formula; symmetry; system; method; result
MnNi2Al3; -; (110) surface slab, ~8 Å thick, outermost Al replaced by In; r2SCAN meta-GGA; work function φ 4.19 eV
CrRh8; I4/mmm, tetragonal; (100) face, 8.0 Å thick film; r2SCAN meta-GGA; surface formation energy 2.65 J m⁻²
ZrTiAs; I4/mmm, tetragonal; -; DFT (PBEsol); enthalpy of formation -1.07 eV atom⁻¹
Ga3Al2N4P; Cm, monoclinic; point defect Mg_Al (site 1 of 2), 1-in-6 replacement; r2SCAN meta-GGA; substitution energy 0.98 eV